Simulation summary

SrRh3Ga2 (P6/mmm) was studied in DFT (r2SCAN), where its V/N equals 17.6 Å³/atom. Within DFT (r2SCAN), RhPdBe2 (Cmmm) is found to have a heat of formation of -0.67 eV atom⁻¹. Li15Ca5YF28 (P4mm) was studied in r²SCAN, harmonic, where its lowest optical phonon frequency ω_opt(Γ) in r2SCAN (< 0 if imaginary) equals 30 1/cm, its r2SCAN maximum zone-center phonon frequency without the nonanalytic correction equals 623 1/cm, its lowest cell-doubling phonon frequency (r2SCAN, negative if imaginary) equals -90 1/cm, its largest imaginary phonon frequency (r2SCAN, given as negative, 0 if none) equals -90 1/cm and its highest r2SCAN phonon frequency equals 651 1/cm. Ba2PtAuSb2 (P-6m2) was studied in anisotropic Eliashberg theory in PBEsol, where its T_c (aniso. Eliashberg) equals 0.4 K.